DFT results

harmonic transition-state theory on optB88-vdW//rev-vdW-DF2 gives the reaction Ir(acac)3* → Ir(acac)2* + acac* on Ir(111) predosed with 3.7 CH₃ per nm² (1.61 nm² cell, acac: acetylacetonate) (remark: the same calculation in rev-vdW-DF2 missed its lab check on clean surfaces' barriers; any barrier to entering the layer is left out; DFT didn't follow the whole path; may be too fast, as any rise to the separated fragments isn't counted) a log10(sr) at 300 °C, with sr the reactive sticking coefficient without blocking by the layer of -8.9.